Simulation summary

diffusion of Si along the Σ11 (113)[1-10] symmetric tilt GB in fcc Al by RPBE (remark: the same calculation in r2SCAN missed its lab check) → energy of the segregated solute minus that at its most stable site in bulk Al -0.11 eV